Computed values

r²SCAN+rVV10 predicts that an inhibitor layer of phenylphosphonic acid (bound by PhPO3H2 → PC6H6O3* + ½ H2) on clean (100)-oriented TiN surface (1.78 nm² surface unit cell) (remark: this method missed its lab check on layers' densities and losses; its electronic state is in doubt) has a reaction energy per molecule for raising the grafting density from 0 to 0.6 nm⁻² of -3.61 eV.
RPBE//r²SCAN+rVV10 gives an inhibitor layer of butanethiol (bound by BuSH → C4H9S* + ½ H2) on W(110) with a (2×1) overlayer of 0.5 ML O in threefold hollow sites (1.70 nm² surface unit cell) (remark: r2SCAN+rVV10 missed its lab check on layers' densities and losses) a reaction energy per molecule for raising the grafting density from 0 to 0.6 nm⁻² of -0.77 eV.
ωB97M-V//r²SCAN+rVV10 gives an inhibitor layer of (3-aminopropyl)triethoxysilane (bound by APTES + H* → SiC7H18NO2* + C2H6O) on a-HfO$_{2}$ with an OH site density of 6.7 sites/nm² (1.19 nm² surface unit cell) (remark: r2SCAN+rVV10 missed its lab check on layers' densities and losses; one patch of a glass that a learned potential made) a reaction energy per molecule for raising the grafting density from 0 to 0.8 nm⁻² of -1.96 eV.
optB88-vdW//r²SCAN+rVV10 gives an inhibitor layer of octylphosphonic acid (bound by OctPO3H2 → PC8H18O3* + ½ H2) on bare ruthenium(0001) (1.57 nm² surface unit cell) (remark: r2SCAN+rVV10 missed its lab check on layers' densities and losses) a reaction energy per molecule for raising the grafting density from 0 to 0.6 nm⁻² of -2.45 eV.
rev-vdW-DF2//r²SCAN+rVV10 predicts that an inhibitor layer of acetic acid (bound by AcOH → C2H3O2* + ½ H2) on clean distorted cubic-phase TaN(100) (1.54 nm² surface unit cell) (remark: r2SCAN+rVV10 missed its lab check on layers' densities and losses; its electronic state is in doubt; r2SCAN+rVV10's magnetism here may be an artefact) has a reaction energy per molecule for raising the grafting density from 0 to 0.6 nm⁻² of -3.00 eV.
optB88-vdW//r²SCAN+rVV10 predicts that an inhibitor layer of hexanethiol (bound by HexSH → C6H13S* + ½ H2) on bare Mo(110) (1.54 nm² cell) (remark: r2SCAN+rVV10 missed its lab check on layers' densities and losses) has a reaction energy per molecule for raising the grafting density from 0 to 0.7 nm⁻² of -3.00 eV.
RPBE//r²SCAN+rVV10 gives an inhibitor layer of (dimethylamino)trimethylsilane (bound by SiMe3(NMe2) → SiC5H14N* + ½ H2) on bare rhodium(111) (0.99 nm² surface unit cell) (remark: r2SCAN+rVV10 missed its lab check on layers' densities and losses; its electronic state is in doubt) a reaction energy per molecule for raising the grafting density from 0 to 1 nm⁻² of 0.94 eV.